tetragonal Al3SbP2 (I-4m2, No. 119), (100) surface plane by r²SCAN+rVV10 -> E_surf 0.91 J/m2
trigonal Th2O2S (P-3m1, No. 164), (10-13) surface plane by r2SCAN -> E_surf 1.11 J/m2
orthorhombic NaLiSn2N2 (Pmc2_1, No. 26), (011) surface plane by r²SCAN+rVV10 (remark: may be polar) -> E_surf 0.92 J/m2
orthorhombic Mn2C (Pnnm, No. 58), (011) surface plane by r2SCAN -> E_surf 1.86 J/m2
tetragonal NaSr4SiS4 (P-42m, No. 111), (201) surface plane by r2SCAN -> E_surf 0.42 J/m2
KNbTe2 (Cm), (001) surface by r²SCAN+rVV10 (remark: may be polar) -> E_surf 0.53 J/m2
tetragonal Na5WSbSe8 (P-4, No. 81), (101) surface plane by r²SCAN+rVV10 -> E_surf 0.30 J/m2
NaCl-type indium arsenide, (100) surface plane by r2SCAN -> E_surf 0.42 J/m2; vs expt.: InAs (F-43m): surface energy = 0.43 J/m² (single crystal, (110) face, indentation)
hexagonal tricopper arsenide (P6_3cm, No. 185), (10-11) surface plane by r²SCAN+rVV10 (remark: perhaps lowered by a distortion) -> E_surf 0.96 J/m2
C16H17O2N (P21), (010) surface by r²SCAN+D4 -> E_surf 0.11 J/m2
rhombohedral KBe4P3 (R-3m, No. 166), (10-11) surface plane by r2SCAN -> E_surf 0.47 J/m2
rhombohedral Zr3Ge2C2 (R-3m, No. 166), (0001) surface plane by PBEsol -> E_surf 1.03 J/m2